Computed values

SCAN+rVV10 gives the neutral point defect Au_{Rh} in Sc3RhAu2 [P4/mmm] (24-atom cell, from the pure elements) (remark: doubtful: it includes the strain energy of another functional's geometry) a formation energy E_f of 0.15 eV. r2SCAN+rVV10 predicts that TiCoGe [Cmc21] has a calculated band-gap energy of 0.00 eV. DFT-r2SCAN gives PdAuCu3 [C2/c] a D(E) averaged from about 0.2 eV below to about 0.2 eV above EF of 0.289 states/eV per atom. DFT-PBEsol predicts that LaYAgCu [P4mm] (remark: doubtful) has a mean magnitude of the group velocity on the Fermi surface of 3.763 10⁵ m/s. optB88-vdW predicts that the point defect Rb_{Ba} in BaSr3Pd [Pm-3m] (1 in 8) has a D(E) averaged from about 0.4 eV below to about 0.4 eV above EF of 0.826 states/eV per atom. rev-vdW-DF2 gives the iron diboride (10-10) surface [P63/mmc] (9.6 Å film) a calculated band-gap energy of 0.00 eV. HSE06+D3(BJ) predicts that the neutral point defect I_{Pb} in BaPb2I6 [R-3m] (36-atom cell) has a calculated maximum bandgap in the neighbourhood of the Fermi energy of 0.691 eV, a calculated energy separation between the highest filled and lowest empty states of 0.662 eV, a net spin magnetisation per cell of 1 μ_B and a maximum local spin moment of 0.481 μ_B. DFT-PBEsol gives the CeCu2Si2 (100) surface [I4/mmm] (4.0 Å film) an E_vac − EF of 3.91 eV. DFT-r2SCAN predicts that the Cs2TaBr2I4 (110) surface [C2/m] (12.9 Å film) has a D(E) averaged from about 0.2 eV below to about 0.2 eV above EF of 0.976 states/eV per atom. r2SCAN+D4+SOC predicts that the neutral point defect Te_{Zn} (site 2 of 5) in Zn5S3Te2 [Cm] (30-atom cell, from the pure elements) (remark: doubtful: it includes the strain energy of another functional's geometry) has a formation energy E_f of 3.15 eV. PET-OMat-S (machine-learned potential) gives Mn3Fe4Pd3Ni4 [P4mm] a Hill shear modulus of 74.83 GPa, a Young's modulus E in the Hill approximation of 195.4 GPa, a C11 of 276.9 GPa, a C12 of 58.77 GPa, a C13 of 146.5 GPa and a C33 of 274.0 GPa. DFT-r2SCAN predicts that the Ru3Ir (100) surface [Imm2] (8.1 Å film) has a surface energy γ of 3.63 J m-2.